DFT results

compound	symmetry	functional	remark	result
YCN2F	Cmcm	LDA	-	hole mass (harmonic mean over directions) 0.835 m_e; shear modulus (Hill average) 59.02 GPa; Young's modulus (Hill average) 148.9 GPa; Poisson's ratio (Hill average) 0.262; longitudinal speed of sound in a polycrystal 6.391 km/s
ordered Cs0.5Rb1.5Te0.75Se0.25	Fmm2	PBEsol	-	hole mass (harmonic mean over directions) 1.966 m_e; shear modulus (Hill average) 5.37 GPa; Young's modulus (Hill average) 14.15 GPa; highest zone-centre vibration of the computed cell 93.32 cm⁻¹; energy of mixing from CsRb3Te2 and CsRb3Se2 in the P-4m2 structure 4.182 meV/atom; Poisson's ratio (Hill average) 0.317
Mg2BeO3	Imm2	r2SCAN+rVV10	doubtful	hole mass (harmonic mean over directions) 1.162 m_e
ThCdNAs	R-3m	PBEsol	-	hole mass (harmonic mean over directions) 0.505 m_e; shear modulus (Hill average) 50.15 GPa; Young's modulus (Hill average) 128.5 GPa; elastic constant C11 169.5 GPa; elastic constant C12 76.50 GPa
W2CdBaO8	I-4m2	r²SCAN	doubtful	hole mass (harmonic mean over directions) 2.479 m_e
ordered Sr3Al2As0.5P3.5	P1	PBEsol	-	hole mass (harmonic mean over directions) 0.358 m_e; shear modulus (Hill average) 31.56 GPa; Young's modulus (Hill average) 79.34 GPa; highest zone-centre vibration of the computed cell 406.9 cm⁻¹; energy of mixing from Sr3Al2P4 and Sr3Al2As4 in the C2/c structure -3.061 meV/atom; Poisson's ratio (Hill average) 0.257
ordered Cd0.8Zn0.2S0.2Te0.8	Cm	PBEsol	-	hole mass (harmonic mean over directions) 0.147 m_e
Mg4HfSnO8	F-43m	r²SCAN	doubtful	hole mass (harmonic mean over directions) 1.112 m_e
In2Mg2S2Se3	P-3m1	r2SCAN+D3(BJ)-ATM	-	hole mass (harmonic mean over directions) 0.611 m_e
BiZnS2I	C2/m	r²SCAN	doubtful	hole mass (harmonic mean over directions) 0.614 m_e
ordered GaTe0.25Se0.5S0.25	Cm	r2SCAN+D3(BJ)	-	hole mass (harmonic mean over directions) 0.390 m_e; highest zone-centre vibration of the computed cell 316.4 cm⁻¹
Sc2Sr3O5Te	P4/mmm	r2SCAN+D3(BJ)-ATM	doubtful	hole mass (harmonic mean over directions) 0.660 m_e